The reaction O-H* + HfI4 → O-HfI3* + HI on Cu2O(100) with 5.6 bridging OH/nm² (model of native copper oxide) (at a gas pressure of 10 Pa, in a 1.43 nm² simulation cell) was studied in transition-state theory on optB88-vdW//r2SCAN+rVV10 (remark: r2SCAN+rVV10 missed its lab check on sticking probabilities; includes a rearrangement of the surface; with estimated vibrations), where its log10 of the rate constant of the reaction from the adsorbed state in s⁻¹ (250 °C) equals 2.3. Within transition-state theory on ωB97M-V//r2SCAN+rVV10, the reaction O-H* + Hf(NMe2)4 → O-Hf(NMe2)3* + HNMe2 (Hf(NMe2)4 = tetrakis(dimethylamido)hafnium) at a full inhibitor layer of butanoic acid (bound by nPrCOOH + OH* → C4H7O2* + H2O; 3.4 per nm²), less one molecule per cell, on amorphous SiO2 with 4.1 OH per nm² (1.45 nm² cell, gas at 10 Pa) (remark: not checked against measurements; from a constrained structure, not a true saddle; one patch of a glass that a learned potential made; the slab has a lower form; the true top may be higher; with estimated vibrations) is found to have a log10 of the rate constant of the reaction from the adsorbed state in s⁻¹ (250 °C) of 11.9. Within transition-state theory on rev-vdW-DF2//r2SCAN+rVV10, the reaction O-H* + BuCCH → O-(BuCCH·H)* (BuCCH = 1-hexyne) on a-HfO2 (6.7 OH/nm²) (at a gas pressure of 10 Pa, in a 1.19 nm² simulation cell) (remark: this method missed its lab check on sticking probabilities; a lower path may exist; one patch of a glass that a learned potential made) is found to have a log10 of the rate constant of the reaction from the adsorbed state in s⁻¹ (250 °C) of -4.0. Within transition-state theory on rev-vdW-DF2//r2SCAN+rVV10, the reaction N-H* + Hf(MeCp)2Me2 → N-Hf(MeCp)2Me* + CH4 (Hf(MeCp)2Me2 = dimethylbis(methylcyclopentadienyl)hafnium) at a full inhibitor layer of acetic acid (bound by AcOH + NH2* → C2H3O2* + NH3; 4.3 per nm²), less one molecule per cell, on NH2/NH-terminated amorphous Si3N4 (4.3 NH2/nm², 4.3 NH/nm²) (at a gas pressure of 10 Pa, in a 1.16 nm² simulation cell) (remark: not checked against measurements; crowded by its periodic images; its edge-sharing tetrahedra may be unusually reactive; one patch of a glass that a learned potential made; the slab has a lower form; with estimated vibrations) is found to have a log10 of the rate constant of the reaction from the adsorbed state in s⁻¹ (250 °C) of -5.6. The reaction O-[C4H12NSi]* + Mo(NMe2)4 → O-Mo(NMe2)3* + [C4H12NSi]NMe2 (Mo(NMe2)4 = tetrakis(dimethylamido)molybdenum) at a full inhibitor layer of bis(dimethylamino)dimethylsilane (bound by SiMe2(NMe2)2 + H* → SiC4H12N* + C2H7N; 1.8 per nm²), less one molecule per cell, on a-Al2O3 (7.2 OH/nm²) (at a gas pressure of 10 Pa, in a 1.11 nm² simulation cell) was studied in transition-state theory on HSE06-D3(BJ)//r2SCAN+rVV10 (remark: not checked against measurements; from a constrained structure, not a true saddle; its electronic state is in doubt; one patch of a glass that a learned potential made; the slab has a lower form; the true top may be higher; with estimated vibrations), where its log10 of the rate constant of the reaction from the adsorbed state in s⁻¹ (250 °C) equals -11.3. The reaction RuO4 → RuO3* + O* at a full inhibitor layer of benzenethiol (bound by PhSH → C6H5* + S* + ½ H2; 1.9 per nm²) on bare Ru(0001) (1.57 nm² cell, gas at 10 Pa) was studied in transition-state theory on rev-vdW-DF2//r2SCAN+rVV10 (remark: not checked against measurements; with estimated vibrations), where its log10 of the rate constant of the reaction from the adsorbed state in s⁻¹ (250 °C) equals 12.8 and its log10 of the reaction probability per collision (250 °C) equals 0.0. The reaction Mo(NtBu)2(NMe2)2 → Mo(NtBu)(NMe2)2* + NtBu* (Mo(NtBu)2(NMe2)2 = bis(tert-butylimido)bis(dimethylamido)molybdenum) at a full inhibitor layer of trimethoxy(propyl)silane (bound by Si(nPr)(OMe)3 → SiC5H13O2* + CH2O* + ½ H2; 2.0 per nm²), less one molecule per cell, on bare (110) face of tungsten (at a gas pressure of 10 Pa, in a 1.48 nm² simulation cell) was studied in transition-state theory on optB88-vdW//r2SCAN+rVV10 (remark: not checked against measurements; a higher saddle may lie on the way; the reference layer relaxed to a lower form; with estimated vibrations), where its log10 of the rate constant of the reaction from the adsorbed state in s⁻¹ (250 °C) equals -5.4.